| Compound | Space group | Case | Theory | Distance between Be and its closest neighboring atom at the core, charge -1 [Å] | Löwdin atomic charge of Be at the dislocation core (defect charge state -1) [e] | Separation between the most favourable binding site and the centre of the dislocation core in charge state -1 [Å] | Percentage excess in Voronoi volume, in the pristine core, at its preferred site in charge state -1 [%] |
|---|---|---|---|---|---|---|---|
| InP (indium phosphide) | No. 216 | In-site Be at a perfect 60° dislocation with In core, Burgers vector 1/2⟨110⟩, line along ⟨110⟩, glide plane (111), core structure: glide set, with a 5/7 ring and a single period, one defect per 16.7 Å of line | r²SCAN | 2.18 | 1.39 | 4.6 | -5.5 |